DFT results

According to r2SCAN+rVV10, the reaction Zr* + 4 F* + 2 C2H6(g) → Zr vacancy + ZrF2(C2H5)2(g) + 2 HF(g) at a top Zr atom (originally bonded to already come out onto the surface, 6.4 Å from its site, and has 6 F) on fluorinated m-ZrO₂(1̄11) with 18.0 F/nm² (in a rebuilt form of the surface, 1.33 nm² cell) (remark: this method missed its lab check on which materials etch; the surface has many rebuilt forms, and lower ones may exist; the surface is metastable, as it has a lower form) has an overall energy of reaction per atom etched of 7.50 eV.
According to LDA, silicon-doped tetragonal-phase HfO₂ (P42/nmc), doping level 6.25% of cation sites (clamped to the polar phase's (111) plane at 0% biaxial strain, in its own lowest orientation, one quasi-random Hf30Si2O64 cell) (remark: the same calculation in r2SCAN+rVV10 missed its lab check; the tetragonal cell is distorted, and is tetragonal only on average) has a total energy relative to the ferroelectric orthorhombic (Pca2_1) film of -8.7 meV per formula unit.
According to r2SCAN-D4//ωB97X-D3(BJ), gaseous MoOBr3⁻ (triplet, anion of: tribromooxomolybdenum) (remark: the singlet is spin-contaminated, so the true gap is probably about twice this) has a triplet-to-singlet electronic energy change of 0.22 eV.
According to DD-PBE0 on HSE06 geometries, a vacancy–vacancy defect pair (V_Zr–V_O) in m-ZrO₂ (charge -1, spin 1/2, on the O site with 3 Zr at a mean 2.09 Å, about C1 symmetry, nucleus: Zr with 7 O at 2.05 to 2.27 Å, 4.63 Å from the atom with the most spin) (remark: this charge is never the stable one; the isotropic part lacks core polarization) has an axial hyperfine parameter b of ⁹¹Zr (defined by A∥ = a + 2b) of -0.88 MHz.
At the r2SCAN + Boltzmann transport with a constant mean free path level, Ge3 La1 Os1 [I4mm, No. 107] (r2SCAN structure) (remark: not checked against measurements) shows a three-axis-averaged transverse orbital Δρ/ρ(0) at Bℓ = 100 T nm (ℓ the mean free path) of 0.55 %, a three-axis-averaged transverse orbital Δρ/ρ(0) at Bℓ = 1000 T nm (ℓ the mean free path) of 26 %, a relative resistivity change from orbital motion in a longitudinal magnetic field, averaged over three axes at Bℓ = 100 T nm of 0.18 % and a relative resistivity change from orbital motion in a longitudinal magnetic field, averaged over three axes at Bℓ = 1000 T nm of 7.2 %.
At the ωB97M-V//ωB97X-D3(BJ) level, the gas-phase dissociative electron attachment e⁻ + COBr2 → COBr + Br⁻ (remark: not checked against measurements) shows a thermodynamic threshold (T = 0 K) of -0.95 eV.
At the PBEsol level, perovskite-phase SrSnO₃ ((001) film at -2% biaxial strain, space group P21/m, pseudocubic axes a ≤ b) (remark: the same calculation in r2SCAN+rVV10 missed its lab check; r2SCAN+rVV10 missed a lab check of how strain shifts anatase's soft mode) shows an ω_soft (E ∥ a) of 154 cm^-1, a soft TO mode frequency for E ∥ b of 147 cm^-1, a c-axis soft-mode frequency of 206 cm^-1, a Δε_soft/ε_ion along a of 0.21, a b-axis soft-mode contribution normalized to the b-axis ionic dielectric constant of 0.30 and a fraction of the c-axis ionic permittivity due to the soft mode of 0.13.
According to HSE06 on r2SCAN geometries, an H atom (neighbours Zn at 1.61 Å (which has 3 O), Zn at 1.66 Å (3 O); nearest O at 2.66 and 2.69 Å) at an O vacancy holding one H (charge +1; as H on metal; the missing O was bonded to 1 In and 3 Zn; nearest metals Zn at 1.7 Å, In at 2.1 Å, Zn at 2.2 Å, Zn at 2.5 Å and Zn at 3.1 Å) in amorphous In-Zn mixed oxide with a molar In-to-Zn ratio of 1:3 (remark: such values missed their lab check, which had only other elements; a learned potential made the glass) has a ²H quadrupole coupling C_Q (eQV_zz/h) of 0.093 MHz and an EFG tensor asymmetry of 0.10.
According to HSE06, an O atom (bonded to 2 Si at 1.65 Å with an angle of 113°; 1.6 Å into the amorphous SiO2 from the interface) in a stack of orthorhombic Hf₀.₅Zr₀.₅O₂(100)/amorphous SiO₂ stack (remark: one small model of the interface; the alloy is an ordered stand-in) has an oxygen partial atomic charge (IAO scheme, ground state) of -0.90 e.
At the ωB97X-D3(BJ) level, gaseous MoCp (name: (cyclopentadienyl)molybdenum) shows a Mo Hirshfeld charge of 0.26 e, a total Hirshfeld charge of the cyclopentadienyl group of -0.26 e, a Hirshfeld spin population on the Mo atom of 4.59 and a total Hirshfeld spin population of the C5H5 fragment of 0.40.
According to PBE0-D3(BJ)//ωB97X-D3(BJ), the gas-phase dissociation TaF4(SMe) → TaF4 + SMe (remark: not checked against measurements) has a bond cleavage energy at 0 K of 3.23 eV.
At the r2SCAN with half a core hole level, an O atom (neighbours Ga at 1.89 Å (which has 4 O), Ga at 1.90 Å (4 O), Ga at 1.97 Å (4 O); 3.83 Å from the defect) at an O vacancy (charge +2; the missing O was bonded to 2 In and 1 Ga; nearest metals In at 2.5 Å, Ga at 3.0 Å, In at 3.0 Å, Zn at 3.1 Å and In at 3.3 Å) in low-density non-crystalline InGaZnO₄ (mass density 5.53 g/cm³) (1 eV broadening, energy scale calibrated to ZnO's measured peak) (remark: not checked against measurements; a learned potential made the glass) shows a maximum cross-section σ_max of the 1st of 2 O K-edge absorption peaks of 1.47 Mb and an absolute height of the 2nd of 2 peaks in the oxygen K-edge absorption spectrum of 0.82 Mb.
At the r2SCAN+rVV10 level, ZrCp(NMe2)3 adsorbed on bare MgO(100) (coverage 0.71 per nm², intact) (remark: not checked against measurements; a bond of the surface opens) shows an E_slab+ads − E_slab − E_ads,free of -1.24 eV.
At the a collision-limit estimate on CCSD(T)//PBE0-D3(BJ) level, the gas-phase reaction CoF2 → CoF + F (remark: not checked against measurements; the program warned about an electronic state; a large T1 diagnostic) shows an upper bound on log10(k∞/s⁻¹) at 200 °C of -42.1, an upper bound on log10(k∞/s⁻¹) at 300 °C of -31.9 and an upper bound on log10(k∞/s⁻¹) at 400 °C of -24.7.
According to rev-vdW-DF2, atomic I adsorbed on Si-terminated TaSi2(10-12) precovered with 6.5 I per nm² (1.53 nm² cell) (remark: the search may have missed a lower arrangement of the layer) has a sum of net atomic Bader charges over the adsorbate of -0.28 e, a ΔΦ (after minus before adsorption) of -0.07 eV and an ω_max of the adsorbate (harmonic) of 146 cm^-1.
According to optB86b-vdW on r2SCAN geometries, vacancy-mediated migration of Mn in Al3 Sc1 [Pm3̄m, No. 221] (on Al's site, paired with a vacancy of Al) (remark: not checked against measurements; activation energies built on it missed their lab check) has a barrier to long-range 3D migration of 1.25 eV and a maximum saddle-point energy of the dopant-moving jumps, with the lowest dopant–vacancy pair as zero of 1.25 eV.
According to LDA, polar orthorhombic (Pca21) ZrO₂ with Ti on 6.25% of the cation sites ((001) film at +1% biaxial strain, one quasi-random Zr30Ti2O64 cell, uniform polarization reversal with the polar and spacer layers swapping roles) (remark: not checked against measurements) has an activation barrier for ferroelectric switching of 24.0 meV per formula unit, a ΔE(reversed − initial), same dopant site occupancy of 0.0 meV per formula unit and a spontaneous polarisation along c, taken as half the switched charge of 52.6 μC/cm².
According to r2SCAN+rVV10//rev-vdW-DF2, AlClI₃* → AlClI₂* + I* on Al/Co-terminated CoAl(110) (remark: this method puts whole depositions too far uphill; an adsorbate has partly split; the slab's lower magnetic state isn't used) has a ΔE_r (each adsorbed species calculated separately) of -1.89 eV.
According to r2SCAN, a Ti–C defect pair (Ti_Hf–C_O) in Hf1 O2 [Pca2₁, No. 29] (charge -2, at a 4-fold site of O, C1 symmetry) has a C-Ti bond distance at the defect site of 1.861 Å and a total magnetic moment (spin contribution) of 0 Bohr magnetons.
At the scalar-relativistic LDA level, a single gas-phase pair of neutral Na and Zr atoms (lowest electronic state found, relative to the separate atoms) (remark: not checked against measurements) shows an energy relative to the separated atoms at R = 0.5 Å of 904.1 eV, an energy relative to the separated atoms at R = 0.6 Å of 507.3 eV, an energy relative to the separated atoms at R = 0.7 Å of 293.9 eV, an energy relative to the separated atoms at R = 0.8 Å of 181.1 eV, an energy relative to the separated atoms at R = 0.9 Å of 118.1 eV and an energy relative to the separated atoms at R = 1 Å of 79.92 eV.
At the rev-vdW-DF2//r2SCAN+rVV10 level, SiMe2Cl2 adsorbed on bare anatase TiO2(101) (coverage 0.86 per nm², reacted: split into SiC2H6Cl (on O and Ti) and Cl (on Ti), 1 Si-Cl bond opened) (remark: not checked against measurements; other products may be lower) shows a reactive adsorption energy from the gas (negative if exothermic) of -1.22 eV.
According to r2SCAN, an O–O defect pair (Oᵢ–Oᵢ) in c-In₂O₃ (charge 0) has a ⟨q_Bader⟩ over 2 O atoms at 1.4 Å from the defect centre of -0.69 e, a QTAIM charge of a single O atom 1.7 Å away from the defect centre of -0.74 e, a QTAIM charge of a single O atom 2.1 Å away from the defect centre of -0.74 e, a ⟨q_Bader⟩ over 2 In atoms at 2.1 Å from the defect centre of 1.96 e, a QTAIM charge of a single O atom 2.5 Å away from the defect centre of -1.28 e and a QTAIM charge of a single O atom 2.7 Å away from the defect centre of -1.28 e.
At the rev-vdW-DF2 with HSE06 band edges level, Cl on O's site in cubic Y2O3 [Ia-3] (with the pure elements as reservoirs) (remark: not checked against measurements) shows a formation energy (E_F = E_g/2) of 2.61 eV and a most stable charge state with the Fermi level at midgap of 1 e.
According to RPBE, NiAl (CsCl prototype), Σ3 (112)[11̄0] symmetric tilt grain boundary, W on Ni site (one solute atom per 0.80 nm²) (remark: not checked against measurements) has a Rice-Wang change in work of separation per solute atom, solute left in its as-cleaved position (negative if embrittling) of 0.84 eV.